| Compound | Space group | Case | Theory | Remark | Result | expt. |
|---|---|---|---|---|---|---|
| 1T-SnSe₂ | - | - | r2SCAN+rVV10 | - | theoretical minimum direct energy gap 1.447 eV | smallest direct gap 1.97 eV (CdI2 type, single crystal, 77 K, allowed direct transitions, optical absorption edge) |
| Ca₂MgTeO₆ | C2/m, monoclinic | - | DD-RSH-CAM | - | theoretical minimum direct energy gap 6.946 eV | - |
| InAl3Ga3P4Sb3 | Cm | -1.5% biaxial strain in the (001) plane | DSH | - | theoretical minimum direct energy gap 0.932 eV | - |
| antifluorite Li₂Te | - | -0.5% biaxial strain in the (001) plane | r2SCAN+D3(BJ) | - | theoretical minimum direct energy gap 3.989 eV | - |
| Ga2AlBN4 | P-42m | +1.5% biaxial strain in the (001) plane, other dimensions held | HSE06 | - | theoretical minimum direct energy gap 4.068 eV | - |
| BeZn₄Se₂Te₃ | Cm, monoclinic | at 2 GPa | r2SCAN | - | theoretical minimum direct energy gap 1.825 eV | - |
| AgMn2GaTe4 | I-42m | on the lattice of AgMn2InTe4 | HSE06 | - | theoretical minimum direct energy gap 2.042 eV; maximum site-projected spin moment 4.648 μ_B | - |
| RaCaSe₂ | R3̄m, rhombohedral | - | HSE06 | - | theoretical minimum direct energy gap 3.325 eV | - |
| MgBeGe₂As₄ | I4̄, tetragonal | - | TM | - | theoretical minimum direct energy gap 1.002 eV | - |
| K₂TlPO₄ | Imm2, orthorhombic | - | r2SCAN | - | theoretical minimum direct energy gap 4.244 eV | - |
| chalcopyrite ZnSnN₂ | I4̄2d, tetragonal | - | M06-SX | - | theoretical minimum direct energy gap 1.605 eV | - |
| BePb₃STe₃ | R3m, rhombohedral | - | r2SCAN0 | - | theoretical minimum direct energy gap 2.242 eV | - |
| Li₂Ta₂SeS₃ | P3m1, trigonal | - | mBJ | - | theoretical minimum direct energy gap 1.420 eV | - |
| Sn₃GeS₂Se₆ | P3m1, trigonal | -1.6% biaxial strain in the (0001) plane | r2SCAN | doubtful: the gap is so narrow that the bands may be crossed or inverted | theoretical minimum direct energy gap 0.626 eV | - |
| LiCaCoH6 | F-43m | - | PBE0 | - | theoretical minimum direct energy gap 5.266 eV | - |
| Pb₃GeS₄ | R3̄m, rhombohedral | on the lattice of Pb3SnS4 | LDA | - | theoretical minimum direct energy gap 0.233 eV | - |
| SnSi₃ | Pmmn, orthorhombic | -4.5% uniaxial strain along [010], other dimensions held | HSE06 | - | theoretical minimum direct energy gap 0.712 eV | - |
| Sr₂Ca₂SbBiO | I4mm, tetragonal | +2% uniaxial strain along [001] | HSE06 | - | theoretical minimum direct energy gap 1.539 eV | - |
| SnBi₄S₇ | P3̄m1, trigonal | +2.4% uniaxial strain along [11-20], other dimensions held | r2SCAN+rVV10 | - | theoretical minimum direct energy gap 0.860 eV | - |
| Cs2MgI4 | I4/mmm | - | LAK | - | theoretical minimum direct energy gap 3.494 eV | - |
| Rb₂PdF₆ | P3̄m1, trigonal | on the lattice of K2PdF6 | DD-r2SCANH | - | theoretical minimum direct energy gap 7.123 eV | - |
| KHBr₂ | R3̄m, rhombohedral | -3.6% uniaxial strain along [1-100], other dimensions held | HSE06 | - | theoretical minimum direct energy gap 5.664 eV; energy relative to the unstrained structure 1.652 meV/atom; applied uniaxial stress (σ > 0 for tension) -0.396 GPa | - |
| InGa2PSb2 | I-4m2 | - | r2SCAN | - | theoretical minimum direct energy gap 0.243 eV | - |
| Cs2SbOF5 | I4mm | on the lattice of Cs2BiOF5 | DD-RSH-CAM | - | theoretical minimum direct energy gap 8.882 eV | - |
| SrGeTa₂O₈ | C2/m, monoclinic | - | mBEEF | - | theoretical minimum direct energy gap 5.106 eV | - |
| NaCuC₂ | P4/mmm, tetragonal | -2% biaxial strain in the (110) plane | HSE06 | - | theoretical minimum direct energy gap 2.023 eV | - |
| orthorhombic LaInO3 | Pnma | - | HSE06 | - | theoretical minimum direct energy gap 4.315 eV | - |
| TiIrBi | F-43m | - | LDA | - | theoretical minimum direct energy gap 0.612 eV | - |
| BaCdOPo | P6₃mc, hexagonal | - | HSE06 | - | theoretical minimum direct energy gap 1.521 eV | - |
| TeS₂ | C2, monoclinic | - | r2SCAN+D3(BJ) | doubtful: it relaxed to a cell whose proportions differ from the given one's by over 8% | theoretical minimum direct energy gap 1.751 eV | - |
| ZrTiS₆ | Pm, monoclinic | +1.8% shear strain between [010] and [001] | HSE06+D3(BJ) | - | theoretical minimum direct energy gap 1.473 eV; energy relative to the unstrained structure 0.550 meV/atom; shear stress τ 0.519 GPa | - |
| Li₂ZnI₄ | Cmmm, orthorhombic | - | r2SCAN+D3(BJ) | - | theoretical minimum direct energy gap 2.406 eV | - |